First-principles data

We ran DD-RSH-CAM on Er_{Sr} in ferroelectric strontium bismuth tantalate (remark: a further charge may be stable; this method missed its lab check) and found that its most positive thermodynamically stable charge state is 1 e and its lowest charge state that is stable is 0.00 e. When the gas-phase dissociative electron attachment e⁻ + PCl2(NiPr2) → PCl2⁻ + NiPr2 is calculated with ωB97M-V//ωB97X-D3(BJ) (remark: not checked against measurements), the reaction threshold energy from thermochemistry at 0 K is 1.52 eV. When W on Hf's site in HfZrO4 [Pc] (polar orthorhombic phase, Hf and Zr in alternate (001) planes, charge 0, spin 1, about C1 symmetry, nucleus: Hf with 7 O at 2.05 to 2.25 Å, 3.53 Å from the atom with the most spin) is calculated with r2SCAN on HSE06 geometries (remark: hardly checked against measurements for such a metal; the isotropic part lacks core polarization), the isotropic component of the ¹⁷⁷Hf hyperfine tensor is 5.20 MHz and the dipolar ¹⁷⁷Hf hyperfine coupling constant T (A∥ = a_iso + 2T) is 0.32 MHz. We ran r2SCAN+rVV10//rev-vdW-DF2 on the reaction CCHCHCHC* → CCHCHCC* + H* on Al/Ru-terminated RuAl(110) (remark: not checked against measurements; the slab's lower magnetic state isn't used) and found that its ΔE_rxn (species adsorbed separately) is 0.19 eV. We ran r2SCAN + T-matrix and Boltzmann transport on interstitial B in rutile GeO2 [P42/mnm] (charge +3, no free-carrier scattering, 1e20 defects/cm³, averaged over directions) (remark: this method missed its lab check on dopants that give free carriers; the defect's scattering is probably a little low) and found that its lattice thermal conductivity at room temperature with defect scattering from force-constant changes only (defect mass neglected) is 37.2 W/m-K. When wurtzite GaN with 16.7% In on the cation sublattice ((0001) film, 0% biaxial strain, one Ga₄₀In₈N₄₈ SQS, lowest-barrier unconstrained switching path found, 48 f.u.) is calculated with r²SCAN (remark: not checked against measurements), the energy barrier for polarization reversal is 113.1 meV per formula unit. When solid Cr(C4H6)(CO)4 (C4H6 has SMILES C=CC=C) (molecular crystal, space group P-1, 2 formula units per primitive cell) is calculated with r2SCAN+rVV10//rev-vdW-DF2 (remark: the same calculation in rev-vdW-DF2 missed its lab check on differences between like compounds; melting and decomposition are ignored), the log10 vapour pressure (Pa) at -25 °C is -2.7, the log10 vapour pressure (Pa) at 25 °C is 0.4, the log10 vapour pressure (Pa) at 75 °C is 2.6 and the equilibrium sublimation temperature at p = 1 Torr is 337 K. We ran binary-encounter-Bethe (BEB) theory on G0W0 levels//ωB97X-D3(BJ) on gaseous V(NHMe)4 (name: tetrakis(methylamido)vanadium) (remark: not checked against measurements) and found that its total electron impact ionisation cross-section at 50 eV is 27.2 Å², its total electron impact ionisation cross-section at 70 eV is 28.7 Å², its total electron impact ionisation cross-section at 100 eV is 28.0 Å², its total electron impact ionisation cross-section at 200 eV is 22.4 Å², its total electron impact ionisation cross-section at 500 eV is 13.2 Å² and its total electron impact ionisation cross-section at 1000 eV is 8.03 Å². When a single O atom inserted into amorphous Cu₅₀Zr₅₀ (one supercell, lowest-energy site, neighbors Zr 2.26, Zr 2.26, Zr 2.30, Zr 2.34, Zr 2.37, Zr 2.40 Å) is calculated with r²SCAN (remark: a most stable site has a host atom moved to another place, and a lower one may have been missed; a learned potential made the glass), the partial charge on oxygen from Bader analysis is -1.48 e, the estimated partial volume per O atom is -1.2 Å³, the change in the cell's magnetic moment on adding O is -1.44 μB and the maximum host-atom displacement d_max (found for copper) is 2.41 angstrom. We ran r2SCAN+rVV10 on the reaction Se-Se + HCl → Se-Cl + H-Se of one molecule with one Se-Se bond in amorphous-phase As₂Se₃ (scissile homonuclear Se–Se bond of 2.36 Å, picked for low TS energy, attacked Se bound to 1 Se and 1 As, leaving Se bound to 1 Se and 1 As at an angle of 99° to the bond) (remark: not checked against measurements; a learned potential made the glass) and found that its energy of the pre-reaction complex relative to the gas-phase molecule and the bare glass is 0.21 eV. When Mg_{Hf} in polar orthorhombic hafnium oxide [Pca2₁] (M_tot = 1 μ_B at q = +1, M_tot = 0 μ_B at q = 0, metastable state at q = 0) is calculated with r²SCAN (remark: the same atoms are lower as another defect; such energies were too low in their lab check), the vertical emission energy for radiative capture of an electron by the defect in charge state +1 is 3.53 eV and the vertical optical transition energy for hole ionization at q = +1 is 1.41 eV. When the reaction F* + SiF3* → SiF4 (ligand's removal by a reducing agent's fragment; following SiF4 → SiF3* + F*; the grafted Si is bonded to one Co of the surface) on uncovered Co(0001) surface (lateral cell area of 0.84 nm²) is calculated with transition-state theory on RPBE//r2SCAN+rVV10 (remark: not checked against measurements), the log10[k(100 °C)/s⁻¹] is 5.0, the log10[k(200 °C)/s⁻¹] is 6.6, the log10[k(300 °C)/s⁻¹] is 7.6 and the log10[k(400 °C)/s⁻¹] is 8.4. When diffusion of interstitial B in tantalum (Ta) [Im-3m] is calculated with PBEsol on rescaled r2SCAN geometries (remark: the same calculation in r2SCAN missed its lab check on diffusivities), the migration barrier for 3D diffusion without ZPE correction is 1.02 eV and the ZPE-corrected 3D migration barrier (ZPE from r2SCAN) is 0.98 eV. When Be on B's site next to a vacancy of N in BN [F-43m] (charge +1, spin 1/2, about C3v symmetry, nucleus: B with 4 N at 1.55 to 1.57 Å, 2.57 Å from the atom with the most spin, mean of 3 alike, the lower in isotropic coupling's size of 2 such) is calculated with PBEsol on HSE06 geometries, the isotropic ¹¹B hyperfine coupling constant is 2.48 MHz, the ¹¹B anisotropic hyperfine constant b (A∥ = a + 2b) is 0.67 MHz and the net unpaired spin inside the atomic Voronoi polyhedron is 0.003 electrons. When a primary Ga recoil in gallium nitride (GaN) [P6₃mc] (wurtzite phase, 51.4 eV PKA bonded to 4 N, 192 atoms, T = 0 K, launched ~3° off [10-10] and 59° off the vector to a bonded neighbor, aimed to miss the N atom 3.7 Å ahead by 0.6 Å, one MD run) is calculated with RPBE on r2SCAN geometries (remark: not checked against measurements), the maximum potential energy along the trajectory relative to the perfect crystal is 37.76 eV. When the decomposition of adsorbed RhH(CO)₄ to adsorbed RhH(CO)₃ and CO over the rhodium (111) surface with 7.9 preadsorbed CO per square nanometer (lateral cell area: 1.01 nm²) is calculated with harmonic transition-state theory on r2SCAN+rVV10//rev-vdW-DF2 (remark: the same calculation in rev-vdW-DF2 missed its lab check on clean surfaces' barriers; a bond is so stretched that an adsorbate may be little more than its pieces; a ligand is bound by another atom than usual; a pose with a barely broken bond is lower; an adsorbed state may be short-lived; the saddle has no imaginary mode on a rigid slab; the slab's lower magnetic state isn't used; may be too fast, as any rise to the separated fragments isn't counted), the 200 °C forward rate constant, log10(k/s⁻¹) is 12.6, the 300 °C forward rate constant, log10(k/s⁻¹) is 12.6 and the 400 °C forward rate constant, log10(k/s⁻¹) is 12.6. We ran transition-state theory on HSE06-D3(BJ)//r2SCAN+rVV10 on the reaction O-Co(MeCp)* + H2O → O-Co(OH)* + MeCpH (co-reactant's ligand exchange; following O-H* + Co(MeCp)2 → O-Co(MeCp)* + MeCpH; the grafted Co is bonded to one O and one OH of the surface) on hydroxylated α-cristobalite SiO₂(101) with 4.9 single silanols per nm² (lateral cell area of 1.63 nm²) (remark: r2SCAN+rVV10 missed its lab check on barriers; a higher saddle may lie on the way; a spin crossing wasn't calculated; the products lie above the transition state; the reference surface relaxed to a lower form) and found that its log₁₀ of the rate of crossing the barrier from the gas, per free site, in s⁻¹, at p = 1 Torr and T = 100 °C is -3.3, its log₁₀ of the rate of crossing the barrier from the gas, per free site, in s⁻¹, at p = 1 Torr and T = 200 °C is -2.3, its log₁₀ of the rate of crossing the barrier from the gas, per free site, in s⁻¹, at p = 1 Torr and T = 300 °C is -1.6, its log₁₀ of the rate of crossing the barrier from the gas, per free site, in s⁻¹, at p = 1 Torr and T = 400 °C is -1.2, its log10(k/s⁻¹) from the adsorbed state at 100 °C is 3.6 and its log10(k/s⁻¹) from the adsorbed state at 200 °C is 5.5. When the reaction Sc(acac)3* → Sc(CH3C(O)CHC(CH2)O)(acac)2* + H* on Al/Sc-terminated Al3Sc(111) precovered with 6.9 H per nm² (2.03 nm² cell, acac: acetylacetonate) is calculated with rev-vdW-DF2 (remark: this method missed its lab check on clean surfaces' barriers; the search may have missed a lower arrangement of the layer; any barrier to entering the layer is left out), the TS energy vs. gas-phase reactant is -1.24 eV. We ran r2SCAN+rVV10 on rescaled r2SCAN geometries on the V_Ir–I complex in IrAl [Pm-3m] (remark: not checked against measurements; the real crystal is probably full of vacancies, unlike this ideal one; the small cell strains the interstitial, raising its energy) and found that its log10 of the vacancy concentration per host atom required to trap 50% of the I at 100 °C is -88.0, its log10 of the vacancy concentration per host atom required to trap 50% of the I at 400 °C is -48.7 and its log10 of the vacancy concentration per host atom required to trap 50% of the I at 800 °C is -30.5. We ran r2SCAN+rVV10 on the reaction H(g) → H(surface) on H-covered 4H-SiC(11-20) (bare starting surface, 11.2 H nm⁻²) (A = 1.07 nm² per surface cell) (remark: this method missed its lab check on metals) and found that its average reaction energy from zero to this coverage is -3.63 eV. When an F atom (in CF; bonded to C) of reacted CF2 (split into CF (on Si and Ti) and F (on Ti)) on bare TiSi₂ (001) substrate (C54 phase) (θ = 0.64 nm⁻²) is calculated with PBEsol ΔSCF on r2SCAN+rVV10 geometries (remark: its lab check passed, but had no case like this; the thin slab distorts; the surface is metastable, as it has a lower form; other products may be lower), the F 1s core-level binding energy (CLBE, Fermi-level reference, aligned to one measured peak) is 685.48 eV. When Re diffusion by exchange with a vacancy in ruthenium monosilicide (RuSi) [Pm-3m] (on the Si sublattice, in a pair with one Si vacancy) is calculated with PBEsol on r2SCAN geometries (remark: not checked against measurements; may not be converged with the cell's size), the vacancy–solute binding energy, positive for attraction is 0.28 eV. We ran rev-vdW-DF2 on solid Al3Dy(Me)12 (molecular solid, space group: P21/c, formula units per primitive cell: 8) (remark: this method missed its lab check on differences between like compounds; this functional's sublimation energies depend on the pseudopotentials) and found that its magnitude of the static lattice energy (vibrations neglected) is 122.2 kJ/mol, its sublimation enthalpy at 298 K from the static energy with a −2RT correction is 117.2 kJ/mol, its cohesive energy of the crystal relative to unrelaxed molecules is 128.7 kJ/mol and its molecular relaxation energy (gas-phase minimum minus isolated molecule at its crystal geometry) is -6.5 kJ/mol. When B on Si's site next to N on O's site in Si2N2O [Cmc21] (charge 0, spin 1, about C1 symmetry, nucleus: Si with 4 N at 1.70 to 1.80 Å, 1.8 Å from the atom with the most spin) is calculated with HSE06 (remark: the isotropic part lacks core polarization), the isotropic ²⁹Si hyperfine parameter A_iso is 21.6 MHz and the ²⁹Si anisotropic HFCC A_aniso (A∥ = A_iso + 2A_aniso) is -0.47 MHz.